DFT results

V2MoB4 [Immm], Ga substitutional on B (Ga_B) (9-fold site), 1 in 20 by hybrid DFT (HSE06) -> substitutional energy 3.54 eV
Sr8MgIn2 [Immm], Sn substitutional on In (SnIn), 1 in 6 by N12 (remark: doubtful: it includes the strain energy of another functional's geometry) -> substitutional energy -0.58 eV